With r²SCAN, we obtain for tetragonal ScPdPtAu (I-4m2) a nearest neighbours (Pd–Au) of 2.84 Å, a nearest neighbours (Sc–Pd) of 2.84 Å and a nearest neighbours (Sc–Pt) of 2.84 Å.
Calculations on monoclinic MnPd3Te8 (C2/m) with r2SCAN+rVV10 yield a nearest neighbours (Pd–Te) of 2.70 Å and a nearest neighbours (Mn–Te) of 2.73 Å.
With r²SCAN, we obtain for Np(BF4)3 (P63/m) a nearest neighbours (B–F) of 1.33 Å and a nearest neighbours (Np–F) of 2.44 Å.
With r²SCAN, we obtain for monoclinic Ca3Zn2Si2 (C2/m) a nearest neighbours (Zn–Si) of 2.48 Å and a nearest neighbours (Ca–Zn) of 3.00 Å.
Calculations on huntite-type SmFe3(BO3)4 with r2SCAN+U yield a nearest neighbours (B–O) of 1.37 Å, a nearest neighbours (Fe–O) of 1.97 Å and a nearest neighbours (Sm–O) of 2.38 Å.
Calculations on cubic AgCu3Mn4O12 (Im-3) with r2SCAN+U yield a nearest neighbours (Mn–O) of 1.90 Å, a nearest neighbours (Cu–O) of 1.94 Å and a nearest neighbours (Ag–O) of 2.58 Å.
With r2SCAN+rVV10, we obtain for triclinic Cu3O2Cl2 (P-1) a nearest neighbours (Cu–O) of 1.91 Å and a nearest neighbours (Cu–Cl) of 2.33 Å.
With r²SCAN, we obtain for Mg2Pd4Sn3 (C2/m) a nearest neighbours (Pd–Sn) of 2.70 Å and a nearest neighbours (Mg–Pd) of 2.76 Å.
With r²SCAN, we obtain for tetragonal ScRu4Ge3 (I4/mmm) a nearest neighbours (Ru–Ge) of 2.56 Å and a nearest neighbours (Sc–Ru) of 2.69 Å.
With r²SCAN, we obtain for orthorhombic Co3Zn10 (Fmm2) a nearest neighbours (Co–Co) of 2.36 Å, a nearest neighbours (Co–Zn) of 2.48 Å and a nearest neighbours (Zn–Zn) of 2.52 Å.
With r2SCAN+rVV10, we obtain for tetragonal C24H28LiN8PrS4 (I-4) a nearest neighbours (C–H) of 1.08 Å, a nearest neighbours (C–N) of 1.34 Å, a nearest neighbours (C–S) of 1.72 Å, a nearest neighbours (Li–N) of 2.29 Å and a nearest neighbours (Pr–N) of 2.67 Å.
Calculations on Ag7CoF12 (P-1) with r2SCAN+U yield a nearest neighbours (Co–F) of 1.90 Å and a nearest neighbours (Ag–F) of 2.12 Å.
Calculations on triclinic NaFe2Br8 (P-1) with r2SCAN+U+rVV10 yield a nearest neighbours (Fe–Br) of 2.33 Å and a nearest neighbours (Na–Br) of 2.93 Å.
Calculations on tetragonal Ce2CdN2Se2 (P4_2/nmc) with r²SCAN yield a nearest neighbours (Ce–N) of 2.27 Å and a nearest neighbours (Cd–Se) of 2.66 Å.
Calculations on orthorhombic TbRhSb (Pnma) with r²SCAN yield a nearest neighbours (Rh–Sb) of 2.65 Å and a nearest neighbours (Tb–Rh) of 3.08 Å.
Calculations on hexagonal CaIr6Ge3Si (P-6m2) with r²SCAN yield a nearest neighbours (Ir–Si) of 2.44 Å, a nearest neighbours (Ir–Ge) of 2.45 Å and a nearest neighbours (Ca–Ge) of 3.06 Å.
With r²SCAN, we obtain for monoclinic Ta2Nb2C3 (C2/m) a nearest neighbours (Ta–C) of 2.15 Å and a nearest neighbours (Nb–C) of 2.16 Å.
With r²SCAN, we obtain for tetragonal NdPt2Ge2 (I4/mmm) a nearest neighbours (Ge–Ge) of 2.50 Å, a nearest neighbours (Pt–Ge) of 2.52 Å and a nearest neighbours (Nd–Pt) of 3.32 Å.
With r2SCAN+U, we obtain for monoclinic CuFeAu2O6 (C2/c) a nearest neighbours (Cu–O) of 1.91 Å, a nearest neighbours (Fe–O) of 1.91 Å and a nearest neighbours (Au–O) of 1.95 Å.
Calculations on Ag14ZnSn (Amm2) with r²SCAN yield a nearest neighbours (Ag–Ag) of 2.87 Å, a nearest neighbours (Ag–Zn) of 2.89 Å and a nearest neighbours (Ag–Sn) of 2.91 Å.
Calculations on orthorhombic SrAu2SiSe4 (I222) with r2SCAN+rVV10 yield a nearest neighbours (Si–Se) of 2.30 Å, a nearest neighbours (Au–Se) of 2.45 Å and a nearest neighbours (Sr–Se) of 3.15 Å.
Calculations on La2PtSi3 (Fmmm) with r²SCAN yield a nearest neighbours (Si–Si) of 2.38 Å, a nearest neighbours (Pt–Si) of 2.39 Å, a nearest neighbours (La–Si) of 3.24 Å and a nearest neighbours (La–Pt) of 3.27 Å.
Calculations on trigonal Nb3W2Mo4 (P-3m1) with r²SCAN yield a nearest neighbours (Nb–Mo) of 2.74 Å and a nearest neighbours (W–Mo) of 2.74 Å.
With r²SCAN, we obtain for tetragonal Ag2PtIn (P4/mmm) a nearest neighbours (Ag–Ag) of 2.82 Å and a nearest neighbours (Pt–In) of 2.82 Å.
Calculations on rhombohedral NaTlPb2I6 (R3) with r2SCAN+rVV10 yield a nearest neighbours (Na–I) of 3.18 Å, a nearest neighbours (Pb–I) of 3.18 Å and a nearest neighbours (Tl–I) of 3.39 Å.
Calculations on cubic Zr3Co6Si2 (Im-3m) with r²SCAN yield a nearest neighbours (Co–Si) of 2.37 Å and a nearest neighbours (Zr–Co) of 2.65 Å.
With r²SCAN, we obtain for ZrAl3-type MgPd3 a nearest neighbours (Mg–Pd) of 2.76 Å and a nearest neighbours (Pd–Pd) of 2.78 Å.
With r2SCAN+rVV10, we obtain for monoclinic Rb2TiCl4F2 (C2/m) a nearest neighbours (Ti–F) of 1.84 Å, a nearest neighbours (Ti–Cl) of 2.36 Å and a nearest neighbours (Rb–F) of 2.97 Å.
With r2SCAN+rVV10, we obtain for orthorhombic BaY2Se4 (Cmcm) a nearest neighbours (Y–Se) of 2.76 Å and a nearest neighbours (Ba–Se) of 3.17 Å.
Calculations on HfZr2Ni2Pd2P4 (Pm) with r²SCAN yield a nearest neighbours (Ni–P) of 2.28 Å, a nearest neighbours (Pd–P) of 2.40 Å, a nearest neighbours (Zr–P) of 2.53 Å and a nearest neighbours (Hf–P) of 2.62 Å.
Calculations on monoclinic C6H14O5 (P2_1) with r2SCAN+rVV10 yield a nearest neighbours (H–O) of 0.98 Å and a nearest neighbours (C–H) of 1.09 Å.
With r2SCAN+U, we obtain for rhombohedral NaLi2CeBr6 (R3) a nearest neighbours (Li–Br) of 2.68 Å, a nearest neighbours (Ce–Br) of 2.92 Å and a nearest neighbours (Na–Br) of 2.92 Å.